First-principles data

compound & symmetry & method & theoretical band gap [eV] \\
\hline
orthorhombic Ag1 Sc1 Sn1 Zn1 & No. 47 & LAK & 0.00 \\